First-principles data

Compound & Theory & E_ads of the last O atoms [eV] & Average O adsorption energy [eV] \\
\hline
atomic oxygen on the Mo(110) surface following a 30 L O2 exposure at 450 K & r²SCAN (VASP) & -4.14 & -4.30 \\